Formula & Space group & System & Theory & Remark & Surface energy σ [J/m2] \\
\hline
lanthanum gadolinium copper oxide (La$_{17}$GdCu$_6$O$_{36}$) & C2/m, No. 12 & (100)-oriented surface & r2SCAN+U & may be polar & 1.31 \\
La-Ni-Ir compound LaNi$_2$Ir$_3$ & Amm2, No. 38 & (001)-oriented surface, nonmagnetic calculation & r2SCAN meta-GGA & - & 1.90 \\
silver dithionate(10$\bar{1}$0) surface & P321, No. 150 & - & r2SCAN+rVV10 & - & 0.43 \\
TiIr7 & Fm-3m & (331) surface & r2SCAN meta-GGA & - & 2.95 \\
tantalum(II) oxide(221) surface & Pm$\bar{3}$m, No. 221 & - & r2SCAN meta-GGA & - & 2.55 \\
strontium magnesium tungstate(112) surface & I4/m, No. 87 & - & r2SCAN meta-GGA & perhaps lowered by a distortion & 1.22 \\
CaHgSn & P63mc & (10-13) surface & r2SCAN meta-GGA & - & 0.74 \\
cesium titanium oxide (CsTi$_3$O$_6$) & Cm, No. 8 & (001)-oriented surface & r2SCAN meta-GGA & may be polar & 0.32 \\